Computed values

r2SCAN, from the Fermi surface gives hexagonal AlCeNi in P$\bar{6}$2m a mean plasma frequency of 1.96 eV. r²SCAN gives tetragonal CaHfN$_2$ in I4$_1$/amd a formation energy of -1.70 eV/atom. r2SCAN+rVV10 predicts that the (010) surface plane of orthorhombic Se$_2$TeZn$_3$ in Imm2 has a surface energy of 0.49 J/m2. r²SCAN predicts that hexagonal CsO$_2$Tl in P6$_3$/mmc has a distance from the electrons' edge to the other spin's of 0.00 eV, an electrons' distance to the next band at their edge of 0.93 eV, a holes' least distance to the next band, among the states near their edge of 0.00 eV, a hole mass in the lightest direction of 1.45 mₑ, a hole mass in the heaviest direction of 2.34 mₑ and a distance from the holes' edge to the other spin's of 0.00 eV. r²SCAN predicts that Sc8C4N in R-3m has a shear modulus of 73 GPa and a Young's modulus of 179 GPa. r2SCAN+rVV10 predicts that monoclinic strontium tellurate in P2$_1$/c (spin-paired calculation) has a density of 5.09 g/cm³ and a cohesive energy of 4.65 eV/atom. r2SCAN+rVV10 gives orthorhombic Te$_5$Ti in Cmcm an exfoliation energy of 17.5 meV/Å². HSE06 predicts that monoclinic N$_4$Sr$_3$W in C2/c has a calculated band gap of 3.07 eV. r²SCAN predicts that cubic TaTc$_2$Zr in Fm$\bar{3}$m has a density of 11.65 g/cm³, an energy above competing phases of 4 meV/atom, a cohesive energy of 7.04 eV/atom and a states at Fermi level of 0.77 per eV per atom. r2SCAN, against HSE06's band edges gives Ni in an interstitial position in hexagonal Al$_5$C$_3$N in P6$_3$/mmc a defect's donor level, below the conduction-band bottom of 0.89 eV and a defect's deepest level, from the nearer band edge of 0.89 eV. r²SCAN gives a dilute Si solute in Ta5B6 in Cmmm a heat of solution of Si of 1.49 eV, a heat of solution of Si at saturation of 1.54 eV and a change of volume by one atom of Si of 7.7 Å³. PBEsol predicts that Hf$_2$NSn MAX phase in P6$_3$/mmc has a net magnetic moment of 0.00 μB/atom.